formula, system, theory, remark, E(0/-1) − EV in terms of the 4H-SiC valence band edge [eV], "ε(0/-1) relative to the conduction band minimum of 4H-SiC, measured downward [eV]", 0/-1 CTL referenced to the VBM of amorphous SiO₂ [eV], "EC − Et (0/-1, a-SiO₂) [eV]", E(-1/-2) − EV in terms of the 4H-SiC valence band edge [eV], "ε(-1/-2) relative to the conduction band minimum of 4H-SiC, measured downward [eV]"
V_Si close to the interface between nitrided SiO₂ and the polar faces of 4H-SiC, "1.3 Å into the 4H-SiC from interface 2, the C face, (000-1), of 4H-SiC against nitrided SiO2, at a site bonded to 2 C + 2 N", HSE06, one site in one model; includes a wider rearrangement of the stack; this method missed its lab check, 2.20, 0.94, 4.48, 2.99, 3.01, 0.13